K6MnSe4 in P63mc, neutral Se vacancy (7-fold site), 44-atom cell, from the pure elements by PBEsol => formation energy E_f 4.00 eV
Ru₂ZnSi in P4/mmm by PBE => near-Fermi-level density of states (DOS, window half-width ≈ 0.2 eV) 0.877 states/eV per atom, mean Fermi velocity ⟨v_F⟩ 3.913 10⁵ m/s
Ga2AlSb3 in P3m1 by r2SCAN => cell volume per atom 29.1 Å3/atom
ordered Zr₀.₅Ti₀.₅S₂ in P2₁/m, neutral vacant Zr site (Va_Zr), 24-atom host supercell, chemical potentials taken from the elemental phases by PET-OMat-S (machine-learned potential) => formation energy E_f 6.07 eV